Simulation summary

hydrolytic cleavage of the Si-O linkage of Si(C₆H₅)(OH)₂-OSiH₃ by H₃O⁺(aq) (cluster model, low-k film or silane monolayer) (3 further explicit waters, etchant at 1 mol/L, associative path) was studied in ωB97M-V/C-PCM//B3LYP-D4 (remark: this method missed its lab check; probably too high, as the hydronium must stay beside the bond), where its G(reactant complex) − G(separated reactants) at 25 °C equals 34.1 kJ/mol, its G(TS1) − G(separated reactants) for Si–O bond formation with H transfer at 25 °C equals 82.3 kJ/mol, its G(adduct intermediate) − G(separated reactants) at 25 °C equals 77.5 kJ/mol, its free energy of the second transition state (Si–O bond breaking and hydrogen transfer) with respect to the isolated reactants at 25 °C equals 78.2 kJ/mol and its relative Gibbs energy of the post-reaction complex (25 °C, separated reactants as zero) equals 55.0 kJ/mol. the aqueous cleavage of the Sn-O bond of Sn(CH3)(OH)2-OSn(OH)2CH3 (a cluster model of a tin-oxo resist) by H2SO4 (3 further explicit waters, etchant at 1 mol/L, its parts already together, a path on which the metal first binds the new group) was studied in ωB97M-V/C-PCM//B3LYP-D4 (remark: this method missed its lab check; includes the metal's uptake of water; the metal may hold too few waters; forms with a further bridge, which can be much lower, were left out), where its G(reactant complex) − G(separated reactants) at 25 °C equals -79.9 kJ/mol and its free energy of the Sn–O bond-forming transition state TS1 relative to the isolated reactants at 25 °C equals -60.3 kJ/mol. HF₂⁻-induced splitting of Si(OSiH₃)(OH)₂-OSiH₃ (SiO₂ model cluster) at its Si–O bond under aqueous conditions (2 further explicit waters, etchant at 1 mol/L, associative path) was studied in ωB97M-V/C-PCM//B3LYP-D4 (remark: this method missed its lab check), where its G(reactant complex) − G(separated reactants) at 25 °C equals 9.9 kJ/mol, its free energy of the Si–F bond-forming transition state TS1 relative to the isolated reactants at 25 °C equals 44.0 kJ/mol, its Gibbs free energy at 25 °C of adduct intermediate Int1 referenced to the infinitely separated reactants equals 30.0 kJ/mol, its Gibbs energy ΔG of the 2nd intermediate (addition complex) relative to the infinitely separated reactants at 25 °C equals 36.4 kJ/mol, its G_rel of the 3rd TS (Si-O bond-breaking step, T = 25 °C, zero at isolated reactants) equals 36.5 kJ/mol and its relative Gibbs energy of the post-reaction complex (25 °C, separated reactants as zero) equals 12.9 kJ/mol. Within ωB97M-V/SMD//B3LYP-D4, the aqueous cleavage of the Zn-S bond of Zn(OH)(H2O)2-SH (a cluster model of ZnS) by HF (3 further explicit waters, etchant at 1 mol/L, a path on which the metal first binds the new group) (remark: this method missed its lab check; includes the metal's uptake of water; the metal may hold too few waters) is found to have a G(reactant complex) − G(separated reactants) at 25 °C of -34.2 kJ/mol, a free energy of the Zn–F bond-forming transition state TS1 relative to the isolated reactants at 25 °C of -13.0 kJ/mol, a G_rel of the intermediate after coordination of a new non-water ligand to the metal and before bond cleavage (25 °C, reference: separated reactants) of -40.6 kJ/mol, a Gibbs free energy change ΔG on going from the separated reactants to the second TS (Zn–S scission) at 25 °C of 25.7 kJ/mol and a relative Gibbs energy of the post-reaction complex (25 °C, separated reactants as zero) of 7.6 kJ/mol.